DFT results

| Compound | Symmetry | System | Functional | Remark | Result |
|---|---|---|---|---|---|
| MoSeTe₃Ti | P3m1 | neutral Te vacancy (site 2 of 6), 36-atom cell | HSE12s | doubtful: the cell, or its vacuum, may be too small for this result | electronic density of states near the Fermi level (within about 0.4 eV) 0.154 states/eV per atom |
| YZr2Zn9 | C2/m | Hf substituting for Zr, 1 in 6 | r²SCAN | - | electronic density of states near the Fermi level (within about 0.4 eV) 0.619 states/eV per atom |
| (0001) Mo₂Ta₅ surface | R3̄m | 6.5 Å film | HISS | - | calculated electronic band gap 0.00 eV |
| Ca2In8Ga | P4/mmm | - | HSE06 | - | electronic density of states near the Fermi level (within about 0.4 eV) 0.400 states/eV per atom |
| SSnTe | I4₁md | substitutional I impurity at the Te site, 1 in 8 | GGA-PBEsol | - | electronic density of states near the Fermi level (within about 0.4 eV) 0.338 states/eV per atom |
| rock-salt indium monoselenide | Fm3̄m | substitutional Nb impurity at the In site, 1 in 16 | BEEF-vdW | doubtful | substitution energy E_sub -0.21 eV |
| CCaFe | - | slab model of the (100) surface, about 12 Å thick (on the ordered crystal's own axes), with Sr for the outermost Ca | GGA-PBEsol | - | electronic density of states near the Fermi level (within about 0.2 eV) 0.565 states/eV per atom |
| Pt₂SSe₅Ti | P3m1 | neutral Pt vacancy (next to 6 Se), 36-atom cell, from the pure elements | optPBE-vdW | doubtful: it includes the strain energy of another functional's geometry | E_form 2.74 eV |